Simulation summary

When In$_7$P$_5$As$_2$ (space group R3m, No. 160) (biaxially strained by +1.5% in the (0001) plane) is calculated with DFT-PBE, the ε$_{zz}$ (z normal to the (0001) plane) is -0.809 %.
We ran PET-OMat-S (machine-learned potential) on EuMnO2 (space group R-3m) (remark: not the ground state) and found that its cell volume per atom is 13.9 Å³ per atom.
We ran GW (G₀W₀@PBEsol) on CaMg$_2$Bi$_2$ (space group P-3m1, No. 164) and found that its calculated electronic band gap is 1.03 eV.
When CSi$_3$ (space group P3m1, No. 156) is calculated with DFT-PBEsol, the density of states N(E) averaged over approximately E$_F$ ± 0.2 eV is 0.245 states/eV per atom and the Fermi velocity averaged over the Fermi surface is 5.528 10⁵ m/s.
When Ta2NbP3 (space group P-3m1) is calculated with rSCAN, the density of states N(E) averaged over approximately E$_F$ ± 0.2 eV is 0.583 states/eV per atom.
We ran DFT-PBE on Sr2MgIrO6 (space group Fm-3m) and found that its density of states N(E) averaged over approximately E$_F$ ± 0.2 eV is 0.685 states/eV per atom.
We ran PET-MAD-S 1.6 (machine-learned potential) on ordered W$_{0.5}$Mo$_{0.5}$O$_3$ (space group P2$_1$, No. 4) and found that its minimum optical phonon frequency ω$_{min}$ at the Γ point (imaginary modes negative) is 64.23 1/cm.
We ran PET-OMat-S (machine-learned potential) on Sn$_5$Bi (space group R-3m, No. 166) and found that its bulk modulus is 34 GPa.
When Mn$_2$Co$_{21}$B$_6$ (space group Fm-3m, No. 225) is calculated with MACE-MPA-0 (machine-learned potential), the formation enthalpy is -0.17 eV atom⁻¹.
When a sheet of MoW3Te8 is calculated with DFT-PBEsol, the calculated electronic band gap is 1.19 eV.
When SmAsO$_4$ (space group I4$_1$/a, No. 88) (-3.6% uniaxial strain parallel to [100]) is calculated with DFT-PBEsol, the unit-cell parameter c is 11.43 angstrom, the mass per unit volume is 6.610 g/cc, the ⟨d$_{NN}$⟩ is 1.827 angstrom, the shortest O–neighbor distance in the first coordination shell is 1.715 angstrom, the longest O–X distance (X = first-shell neighbor) is 1.721 angstrom and the strain averaged over the two transverse directions is 1.413 %.
We ran WC on La$_2$CdSiO$_6$ (space group P4/mmm, No. 123) (remark: doubtful: it includes the strain energy of another functional's geometry) and found that its formation enthalpy is -2.57 eV atom⁻¹.
When cubic LaAlO$_3$ (space group Pm-3m, No. 221) (+1.6% uniaxial deformation along [111], cell otherwise fixed) is calculated with PW91, the calculated electronic band gap is 3.46 eV. In the lab, unstrained LaAlO3 (phase not stated) shows a band gap of 5.8 eV.
When InBSb$_2$ (space group R3m, No. 160) (P = 4.5 GPa) is calculated with DFT-PBEsol, the cell volume per atom is 23.2 Å³ per atom.
When In$_3$P$_2$As (space group Imm2, No. 44) is calculated with DFT-PBEsol, the formation enthalpy is -0.20 eV atom⁻¹.
When SnC (space group P6$_3$mc, No. 186) is calculated with DFT-PBE, the cell volume per atom is 16.4 Å³ per atom.
We ran DFT (r2SCAN) on Ba$_2$ScNbO$_6$ (space group P4/mmm, No. 123) (remark: doubtful: it includes the strain energy of another functional's geometry) and found that its formation enthalpy is -3.41 eV atom⁻¹.
When Mn2SSe (space group P3m1) is calculated with MACE-MPA-0 (machine-learned potential), the G$_{VRH}$ is 13.45 GPa, the Young's modulus E in the Hill approximation is 36.25 GPa, the elastic constant C$_{11}$ is 57.43 GPa, the elastic constant C$_{12}$ is 32.01 GPa, the elastic constant C$_{13}$ is 29.11 GPa and the elastic constant C$_{33}$ is 62.31 GPa.
We ran DFT-PBEsol on Pb$_3$ZrSn$_2$O$_9$ (space group Cm, No. 8) (remark: without LO-TO splitting) and found that its highest optical phonon frequency at Γ is 776 1/cm.
We ran HSE06@PBE on Mg2SnSiN4 (space group I-42m) and found that its calculated electronic band gap is 2.64 eV.
When K$_2$PdCl$_4$ (space group P4/mmm, No. 123) is calculated with DFT-PBEsol, the formation enthalpy is -1.42 eV atom⁻¹. When K2PdCl4 (P4/mmm) is measured, the formation enthalpy is -259 kcal/mol.
When Ga$_2$CS (space group P3m1, No. 156) (biaxially strained by +3.6% in the (10-10) plane) is calculated with HSE06@PBE, the calculated min. direct gap is 1.693 eV.
When α′-Ag$_3$In (space group Pm-3m, No. 221) is calculated with DFT-PBE, the minimum optical phonon frequency ω$_{min}$ at the Γ point (imaginary modes negative) is 85.10 1/cm.
We ran DFT-PBEsol on BaSrFeBiO$_6$ (space group F-43m, No. 216) (P = 8 GPa) (remark: not the ground state) and found that its cell volume per atom is 13.0 Å³ per atom.